Calculated properties

crystal	space group	method	remark	ΔHf [eV/atom]
AuGaSSe	P6₃mc	HSE06+D3(BJ)	-	-0.03
BaSrGa	F-43m	PET-MAD-S 1.6 (machine-learned potential)	-	-0.26
Sr₃CaLi₂ intermetallic	P4/mmm	DFT-HSE06	-	0.02
Mg8Ir2MnCu	P422	vdW-DF-cx	not the ground state; doubtful: it includes the strain energy of another functional's geometry	-0.10
PtNi2Cu3	P-6m2	DFT (LDA)	-	0.05
LaIr3Ni2	P6/mmm	PET-OMat-S (machine-learned potential)	-	-0.43
cesium lithium cadmium oxide (CsLiCd₃O₄)	Cm	DFT (LDA)	doubtful: it includes the strain energy of another functional's geometry	-1.44
PS₂Se₂Tl	C2	DFT-r2SCAN	-	-0.24
H₂In₂O₂SSe	Pm	mBEEF	doubtful: it includes the strain energy of another functional's geometry	-1.04
Al₃As₃Ga₄Sb₄	R3m	DFT (LDA)	doubtful: it includes the strain energy of another functional's geometry	-0.21
Sc₂PdGa₃ intermetallic	P3m1	PET-MAD-S 1.6 (machine-learned potential)	-	-0.77
Al₂AsPSe₈	C2	r2SCAN+D3(BJ)	doubtful: it relaxed to a cell whose proportions differ from the given one's by over 8%	-0.42